DFT results

According to DFT-PBEsol, the Mo solute atom at the (111) surface of Ir (Fm-3m) (Mo adatom attached to the close-packed B-type step (triangular microfacet) of unreconstructed vicinal (332), terrace width 12.5 Å, one Mo per 8.1 Å of step) has a height relative to the unrelaxed step edge of -0.15 Å, a lateral offset from the unrelaxed step edge toward the lower terrace of 2.13 Å and a nearest Mo–Ir separation of 2.49 Å.
At the DFT-PBEsol level, atomic chlorine adsorbed on the (111) surface of Co (Fm-3m) (unreconstructed stepped (332), B-step geometry (close-packed, triangular microfacet), terraces of 11.3 Å, Cl adsorbed at the step at one per 7.3 Å, bonded Co: 1 at the step edge, 1 on the terrace) shows a height relative to the unrelaxed step edge of 0.36 Å, a lateral offset from the unrelaxed step edge toward the lower terrace of 2.20 Å and a nearest Cl–Co separation of 2.22 Å.
At the DFT-PBEsol level, the Co solute atom at the (111) surface of Pt (Fm-3m) (Co substituting for an edge Pt atom of the close-packed B-type step (triangular microfacet) on unreconstructed vicinal (332), terrace width 12.8 Å, one Co per 8.3 Å of step) shows a height relative to the unrelaxed step edge of -0.24 Å, a lateral offset from the unrelaxed step edge toward the lower terrace of -0.28 Å and a nearest Co–Pt separation of 2.45 Å.